Computed values

HSE06+D3(BJ) gives C32H34N2O2Se2 (space group P-1) a calculated smallest valence-to-conduction band gap at the same k-point of 1.490 eV and a hole effective mass (harmonic mean over directions) of 4.614 mₑ.

HSE06 gives BiGa2Ir4Nb4Sb (space group #82) (under +6.75% shear between [110] and [001]) a calculated smallest valence-to-conduction band gap at the same k-point of 0.980 eV, a strain energy of 23.66 meV per atom and a shear stress σs of 5.876 GPa.

MACE-MPA-0 (machine-learned potential) predicts that Al6CuIr3 (space group #156) has a formation energy per atom of -0.70 eV/atom.

PBEsol gives SnBiPd (space group #160) a N(E) within ~0.2 eV of EF of 0.459 states/eV per atom.